1. oxygen vacancy in amorphous In–Ga–Zn–O (In:Ga:Zn = 5:1:3), E$_{F}$ = E$_{CBM}$, μ = ½E(O$_{2}$): HISS (remark: a learned potential made the glass; not checked against measurements) σ$_{Ef}$ at the most stable site, over samples, q = +2 0.19 eV, σ$_{Ef}$ at the most stable site, over samples, q = 0 0.22 eV
2. interstitial H in amorphous InGaZnO4 of low density (4.75 g/cm³), Fermi level at the conduction band minimum, against ½H2: DD-PBE0 (remark: a learned potential made the glass; not checked against measurements) σ$_{Ef}$ at the most stable site, over samples, q = +1 0.17 eV, s.d. across samples of the lowest-energy-site defect formation energy (charge state -1, hydride-only data for charge state -1) 0.15 eV
3. oxygen vacancy in amorphous In–Ga–Zn–O (In:Ga:Zn = 2:1:3), E$_{F}$ = E$_{CBM}$, μ = ½E(O$_{2}$): DD-PBE0 (remark: a learned potential made the glass; not checked against measurements) σ$_{Ef}$ at the most stable site, over samples, q = +2 0.38 eV, σ$_{Ef}$ at the most stable site, over samples, q = 0 0.14 eV
4. vacant O site in amorphous In–Zn oxide (In:Zn = 1:1), E$_{F}$ = E$_{CBM}$, μ = ½E(O$_{2}$): HSE06 (remark: a learned potential made the glass; not checked against measurements) σ$_{Ef}$ at the most stable site, over samples, q = +2 0.24 eV, σ$_{Ef}$ at the most stable site, over samples, q = 0 0.20 eV
5. oxygen vacancy in amorphous In–Ga–Zn–O (In:Ga:Zn = 1:1:4), E$_{F}$ = E$_{CBM}$, μ = ½E(O$_{2}$): DD-PBE0 (remark: a learned potential made the glass; not checked against measurements) σ$_{Ef}$ at the most stable site, over samples, q = +2 0.17 eV, σ$_{Ef}$ at the most stable site, over samples, q = 0 0.20 eV